| crystal | space group | system | method | remark | result |
|---|---|---|---|---|---|
| zinc-blende GaSb | F-43m | vacancy on Sb's site, charge +3, no free-carrier scattering | PBEsol (partly with r²SCAN force constants) + T-matrix and Boltzmann transport | the same calculation in r2SCAN missed its lab check on dopants that give free carriers; the defect's scattering is probably a little low; the host's gap nearly or wholly closes in this functional; a lower structure may have been missed; this charge state may not be the stable one | lattice thermal conductivity at 300 K (1e17 defects/cm³) 29.7 W/(m K); lattice thermal conductivity at 300 K (1e18 defects/cm³) 27.5 W/(m K); lattice thermal conductivity at 300 K (1e19 defects/cm³) 19.0 W/(m K); lattice thermal conductivity at 300 K (1e20 defects/cm³) 8.31 W/(m K); lattice thermal conductivity at 300 K (1e21 defects/cm³) 2.61 W/(m K) |
| a C vacancy with added H near the interface of nitrided SiO2 on the polar faces of 4H-SiC | - | 3.8 Å into the 4H-SiC from interface 1, the Si face, (0001), of 4H-SiC against nitrided SiO2 | HSE06 hybrid DFT | one site in one model; one charge is only metastable; the passivant doesn't stay bonded at the defect; the defect moves or rebonds away from this site; this method missed its lab check | transition level above valence band of 4H-SiC (-1/-2) 3.32 eV |
| GaAs | - | antimony replacing gallium, N↑ − N↓ equivalent to 0 μB at q = +2 and 1 μB at q = +1 | HSE06 hybrid DFT | such energies were too low in their lab check | vertical emission energy if radiative (electron capture at charge +2) 0.39 eV; vertical photoionization energy (electron release from charge +1) 0.75 eV; vertical emission energy if radiative (hole capture at charge +1) 0.60 eV; vertical photoionization energy (hole release from charge +2) 0.96 eV |
| (100) ScF$_{3}$ at the fivefold site | - | reaction Sc* + 3 F* + NMe3(g) → Sc vacancy + ScF3(NMe3)(g) at a top Sc atom (originally bonded to 5 F), 1.62 nm² supercell | r²SCAN+rVV10 | not checked against measurements; includes a rearrangement of the surface; the vacancy's form may be peculiar to r2SCAN+rVV10 | overall reaction energy per atom removed 3.69 eV |
| OH-terminated α-cristobalite SiO$_{2}$(101), 4.9 single SiOH/nm² | - | reaction O-H* + Fe(iPr-amd)2 → O-Fe(iPr-amd)* + HiPr-amd (first ligand exchange; iPr-amd = N,N'-diisopropylacetamidinato), 1.63 nm² supercell | transition-state theory on ωB97M-V//r²SCAN+rVV10 | r2SCAN+rVV10 missed its lab check on barriers; the products lie above the transition state | log10 of the rate constant of crossing the barrier in s⁻¹ (from the adsorbed state, 100 °C) 10.1; log10 of the rate constant of crossing the barrier in s⁻¹ (from the adsorbed state, 200 °C) 10.6; log10 of the rate constant of crossing the barrier in s⁻¹ (from the adsorbed state, 300 °C) 11.0; log10 of the rate constant of crossing the barrier in s⁻¹ (from the adsorbed state, 400 °C) 11.2 |
| adsorbate-free Cu(111) | - | C atom (bonded to 3 H and O; one of 3 alike) of intact adsorbed PO(OMe)3, adsorbate coverage of 1.14 per nm² | r²SCAN+rVV10 | - | bond length C-H 1.09 Å; bond length C-O 1.45 Å; height above the adsorbate-free surface's top heavy atom 3.6 Å |
| monoclinic HfO2 | P21/c | Ba on Hf's site next to interstitial F, charge 0, spin 1/2, about C1 symmetry, nucleus: Ba with 1 F at 2.40 Å and 7 O at 2.41 to 2.70 Å, part of the defect, 2.43 Å from the atom with the most spin | r²SCAN on HSE06 geometries | a lower, rearranged state exists; the isotropic part lacks core polarization | isotropic ¹³⁷Ba hyperfine coupling a 91.8 MHz; axial ¹³⁷Ba hyperfine coupling b (A∥ = a + 2b) 59.1 MHz |
| the reaction SiH4* → SiH3* + H* on Si-terminated TaSi2(10-12) precovered with 7.9 Br per nm² | - | 1.53 nm² cell | RPBE//rev-vdW-DF2 | the layer has a lower arrangement that the search missed; the surface itself rearranges; the layer rearranges into a higher form than its reference, and a lower one may exist; may include a further rebuilding of the surface; getting through the layer probably has a higher barrier; it binds differently on the clean surface | energy of the transition state less that on the clean surface, both relative to the gas 1.98 eV |
| IrAl(110)/O-terminated α-quartz SiO$_{2}$(0001) coincidence interface with Ti substituted on Al sites | - | one solute atom per 1.27 nm², with SiO$_{2}$ strained 1.4% and -0.6% to fit a 10:6 surface-cell match at 0° rotation | RPBE | not checked against measurements; an idealized interface, with no sites tried inside the SiO2; the partner has distorted | segregation energy from a substitutional site in bulk IrAl (negative if bound) (most stable site) -1.03 eV |
| low-density amorphous InGaZnO$_{4}$ (5.53 g/cm³) | - | O atom (of a hydroxyl; neighbours In at 2.09 Å (which has 5 O), In at 2.18 Å (5 O); H at 0.968 Å; 0.97 Å from the defect) at interstitial H (charge +1; as a hydroxyl; nearest metals In at 2.5 Å, In at 2.6 Å, Ga at 2.9 Å, In at 3.2 Å and In at 3.5 Å), broadening of 1 eV, energy axis shifted so the ZnO peak matches experiment | LAK with a full core hole on r²SCAN geometries | not checked against measurements; a learned potential made the glass | peak cross-section of the O K-edge absorption (1st of 3 peaks) 1.22 Mb; peak cross-section of the O K-edge absorption (2nd of 3 peaks) 0.75 Mb; peak cross-section of the O K-edge absorption (3rd of 3 peaks) 0.57 Mb |
| CuInP$_{2}$S$_{6}$-type CuLaP$_{2}$S$_{6}$ monolayer | - | in a form with the mobile ion in the middle plane, moved towards the phosphorus, on the polar form's lattice | r²SCAN+rVV10 | not checked against measurements | energy relative to the polar form 228.52 meV per 10-atom cell |
| solution-phase reaction SiHF$_{3}$ + S(O)$_{2}$(OH)(OOH) → H$_{2}$SO$_{4}$ + SiF$_{3}$(OH) (solvent: water) | - | solutes in molecular (undissociated) form, 1 M in pure water, implicit solvation only | LC-ωPBE-D3(BJ)/SMD//B3LYP-D4 | checked against only a few measurements | Gibbs energy of reaction at 25 °C -468.6 kJ/mol |
| Rh(CH$_{3}$)(PF$_{3}$)$_{2}$(a) → Rh(PF$_{3}$)$_{2}$(a) + CH$_{3}$(a) on the rhodium (100) surface | - | - | harmonic transition-state theory on rev-vdW-DF2 | this method missed its lab check on barriers; a ligand is bound by another atom than usual; the barrier may be far too high, as the path may not begin at the reactant's lowest pose | log10 of the backward rate constant in s⁻¹ (300 °C, per site at unit coverages) 9.3 |
| hydroxylated α-Al$_{2}$O$_{3}$(0001) with 15.3 bridging OH/nm² | - | reaction O-H* + O-SiHCl2* → (O)2SiHCl* + HCl (later ligand exchange; following O-H* + SiHCl3 → O-SiHCl2* + HCl; the grafted Si is bonded to one O of the surface), 1.37 nm² supercell | RPBE//r²SCAN+rVV10 | not checked against measurements | reaction energy (to the separated products, at the best site found) 0.10 eV |
| β-Si3N4(0001) with 6.0 NH2 and 6.0 NH per nm² | - | band of the twist of CH2 bonded to C and Si (mixed with the rock of CH3 bonded to C; the higher in wavenumber of 2 such; one mode per cell) at the reacting site after the step N-H* + Si(nPr)Cl3 → N-Si(nPr)Cl2* + HCl, 1.5 nm² cell | DFT (PBEsol) | not checked against measurements; the product may have lower forms; rough, from few k-points | infrared intensity (per cell, summed over both in-plane directions) 9.7 km/mol |
| 4H-SiC | - | fluorine replacing carbon neighboring vanadium replacing silicon, 4H polytype, charge 0, spin 1, on the hexagonal site of Si and the quasi-cubic site of C, about Cs symmetry, nucleus: Si with 4 C at 1.85 to 1.91 Å, 3.07 Å from the atom with the most spin, mean of 2 alike | PBEsol on HSE06 geometries | - | net spin on the atom (in its Voronoi cell) 0.013 electrons |
| bare AlN(0001) with a (2×2) Al adatom reconstruction | - | reaction AsH3(g) → AsH2* + H* (dissociative adsorption; AsH2 goes to the Al rest atom and H to the Al adatom) at an adatom and the nearest rest atom (bare Al and bare Al), cell area 1.00 nm² | RPBE//r²SCAN+rVV10 | r2SCAN+rVV10 missed its lab check on barriers; one fragment hasn't reached its own site | activation barrier (from the adsorbed state) 0.51 eV; transition-state energy (relative to the separated reactants) 0.05 eV |
| an O vacancy with added N near the interface of amorphous SiO2 on amorphous InGaZnO4 | - | 2.2 Å into the amorphous InGaZnO4 from interface 1 | r2SCAN meta-GGA | one site in one model; the glass itself may hold the carrier; the passivant doesn't stay bonded at the defect; includes a wider rearrangement of the stack; an unsure charge correction; the same calculation in HSE06 missed its lab check | transition level above valence band of amorphous InGaZnO4 (+5/+2) 0.78 eV |
| aqueous cleavage of the Si-P bond of SiF3-PH2 (a cluster model of phosphorus-doped silicon) by HF | - | microsolvated by 3 extra waters, 1 mol/L etchant, associative route | LC-ωPBE-D3(BJ)/SMD//B3LYP-D4 | this method missed its lab check | Gibbs energy barrier at 25 °C (largest rise from the reactants or any minimum reached first) 37.7 kJ/mol; log10 of the Eyring rate per bond in s⁻¹ (25 °C, 1 mol/L of etchant) 6.2 |
| gaseous Rh(Me-amd) | - | name: (N,N'-dimethylacetamidinato)rhodium | G0W0@ωB97X-D3(BJ)//ωB97X-D3(BJ) | not checked against measurements; a ground state's spin is unsure | binding energy of occupied level 7 (counted from the highest, with levels of like energy grouped) 10.3 eV; binding energy of occupied level 8 (counted from the highest, with levels of like energy grouped) 11.3 eV; binding energy of occupied level 9 (counted from the highest, with levels of like energy grouped) 11.6 eV; binding energy of occupied level 10 (counted from the highest, with levels of like energy grouped) 13.4 eV; binding energy of occupied level 11 (counted from the highest, with levels of like energy grouped) 13.9 eV; binding energy of occupied level 12 (counted from the highest, with levels of like energy grouped) 14.3 eV |
| a regular Si-O bond near the interface of SiO2 on Si(001) | - | 0.7 Å into the amorphous SiO2 from interface 1, total charge 0, reaction: among the atoms of Si-O + HF, a step that breaks F-H and forms Si-F and O-H | r²SCAN+rVV10 | one path at one site in one model; not checked against measurements | energy of the final state relative to the neutral site alone and HF in the gas 0.34 eV |
| Y/V-codoped HfO$_{2}$ in the antipolar Pbca phase, 6.25 cation% Y and 6.25 cation% V | - | zero stress, one Hf$_{28}$Y$_{2}$V$_{2}$O$_{64}$ special quasirandom structure (SQS) | HSE06 on r²SCAN+rVV10 geometries | not checked against measurements | highest filled level relative to the polar Pca21 phase's (aligned at the anions) -0.08 eV; lowest empty level relative to the polar Pca21 phase's (aligned at the anions) -0.09 eV |
| amorphous In-Ga mixed oxide with a molar In-to-Ga ratio of 1:2 | - | O atom (neighbours Ga at 1.80 Å (which has 4 O), Ga at 1.86 Å (4 O), In at 2.22 Å (5 O)), quenched structure 8, no defects, broadening of 1 eV, energy axis shifted so the ZnO peak matches experiment | r²SCAN with a full core hole | such values missed their lab check; a learned potential made the glass | onset of the O K-edge absorption (where the cross-section reaches 0.25 Mb) 532.35 eV; centroid of the O K-edge absorption (over 528 to 548 eV) 538.78 eV; peak energy of the O K-edge absorption (1st of 2 peaks) 533.8 eV; peak energy of the O K-edge absorption (2nd of 2 peaks) 537.7 eV |
| single Si adatom on the Nb(110) surface | - | - | r²SCAN+rVV10 | - | distance to the nearest Nb atom (at its lowest site) 2.47 Å; height above the clean surface's outermost atom (at its lowest site) 1.60 Å; Bader charge (at its lowest site) -0.78 e; magnitude of its Hirshfeld spin moment (at its lowest site) 0.00 μB |
| amorphous 3:1:2 indium-gallium-zinc oxide | - | O atom (neighbours Ga at 1.98 Å (which has 4 O), Zn at 2.11 Å (4 O), In at 2.12 Å (5 O), Ga at 2.22 Å (5 O); 2.39 Å from the defect) at an O vacancy (charge 0; the missing O was bonded to 3 In and 1 Ga; nearest metals In at 1.5 Å, Ga at 1.8 Å, In at 2.3 Å, In at 2.4 Å and Zn at 3.0 Å) | LAK on r²SCAN geometries | such values missed their lab check; a learned potential made the glass; it may ionize in a larger cell | quadrupole coupling C_Q of ¹⁷O 3.28 MHz; field-gradient asymmetry η 0.49 |
| hydroxylated (001) face of monoclinic-phase ZrO$_{2}$ bearing 7.5 bridging OH groups per square nanometer | - | C atom (in C7H11HfN; bonded to H, 2 C and Hf; one of 5 alike) of the adsorbed product of the step O-H* + O-Hf(C5H5)(NMe2)2* → (O)2Hf(C5H5)(NMe2)* + HNMe2 (earlier: HfCp(NMe2)3 binds at O-H and loses NMe2 as HNMe2), adsorbate coverage of 0.93 per nm² | r²SCAN ΔSCF on r²SCAN+rVV10 geometries | its lab check passed, but had no case like this; the product may have lower forms | core-level C 1s binding energy (from the vacuum level of the adsorbate-free surface, calibrated to one measured line) 289.67 eV |
| homogeneous gas reaction in which MoH(O)$_{2}$Br and AlH$_{3}$ swap ligands to yield MoH$_{2}$(O)$_{2}$ and AlH$_{2}$Br | - | - | ωB97X-D3(BJ) | - | Mo-Br distance (reacting bond in the first reactant) 2.39 Å; Mo-Br Mayer bond order (reacting bond in the first reactant) 1.03; Hirshfeld charge on the Mo in the first reactant 0.83 e; Al-H distance (reacting bond in the second reactant) 1.59 Å; Al-H Mayer bond order (reacting bond in the second reactant) 0.95; Hirshfeld charge on the Al in the second reactant 0.49 e |
| InP | - | indium on the phosphorus site, charge +1, spin 3/2, about Td symmetry, nucleus: P with 4 In at 2.55 to 2.56 Å, 8.38 Å from the atom with the most spin, mean of 12 alike | PBEsol on HSE06 geometries | - | net spin on the atom (in its Voronoi cell) 0.018 electrons |
| perovskite SrZrO$_{3}$ supercell of 8 formula units with 2 Sr replaced by Gd and another 1 Sr removed | - | lowest-energy ordering sampled, stress-free Pm structure, pseudocubic axes labeled so that a ≤ b ≤ c | DFT (PBEsol) | the same calculation in r2SCAN+rVV10 missed its lab check; the cell is polar, so this may be a frozen ferroelectric's response | soft-mode frequency along a 82 cm-1; soft-mode frequency along b 201 cm-1; soft-mode frequency along c 199 cm-1; soft-mode share of the ionic permittivity along a 0.22; soft-mode share of the ionic permittivity along b 0.11; soft-mode share of the ionic permittivity along c 0.11 |
| beta-Ga2O3 | C2/m | In on Ga's site next to Mg on Ga's site, charge 0, spin 1/2, on the Ga site with 6 O at a mean 2.00 Å and the Ga site with 6 O at a mean 2.00 Å, about C1 symmetry, nucleus: O with 3 Ga at 1.85 to 1.93 Å, 2.75 Å from the atom with the most spin | r²SCAN on HSE06 geometries | in a test radical the isotropic part was over 25% off the all-electron value | isotropic ¹⁷O hyperfine coupling a -6.72 MHz; axial ¹⁷O hyperfine coupling b (A∥ = a + 2b) -8.20 MHz |
| a-GeSe | - | reaction Ge-Se + H2 → Ge-H + H-Se of one molecule with one Ge-Se bond, one Ge–Se–Ge linkage of 86° picked for low TS energy, reacting bond 2.48 Å, with 2 Se and 2 Ge on the attacked Ge and 2 Ge on the leaving Se | transition-state theory on r²SCAN+rVV10 | not checked against measurements; a learned potential made the glass; may be several orders of magnitude too high; no tunnelling or back reaction | log10 of the rate constant in s⁻¹ (once the molecule is beside the bond, 25 °C) -3.0; log10 of the rate per bond in s⁻¹ (in equilibrium with the gas at 1 bar, 25 °C) -9.5 |
| gaseous NbF4(NHtBu) | - | name: (tert-butylamido)tetrafluoroniobium | ωB97X-D3(BJ) | - | largest F-Nb-N angle 117 degrees |